Q: What does HSE06+D3(BJ)//r2SCAN+rVV10 give for a single W adatom on Si(100)-(2×1), with one NH2 and one H on each dimer, and every NH2 on the same side of the row (including any reaction with the surface) (remark: the same calculation in r2SCAN+rVV10 missed its lab check; an atom lies within the surface; it reacts with the surface, and a lower structure may well be missing)?
A: The adsorption energy relative to the isolated gas-phase atom (positive = exothermic) is 4.40 eV.

Task: estimate the DFT-PBEsol result for Ag_1 on Cu(111) (unreacted with the surface) (remark: the same calculation in r2SCAN+rVV10 missed its lab check).
Answer: adsorption energy relative to the isolated gas-phase atom (positive = exothermic) 2.62 eV

Q: What does r2SCAN+rVV10 give for a single Rh adatom on Pt(111) (unreacted with the surface) (remark: this method missed its lab check; includes a change of the slab's own moment; the program warned about an electronic state)?
A: The adsorption energy relative to the isolated gas-phase atom (positive = exothermic) is 4.17 eV.

Task: estimate the DFT-PBEsol result for a single Ni adatom on θ-TaN(0001), with a full layer of NH in the places of the next N (unreacted with the surface) (remark: the same calculation in r2SCAN+rVV10 missed its lab check; an idealized termination).
Answer: adsorption energy relative to the isolated gas-phase atom (positive = exothermic) 3.28 eV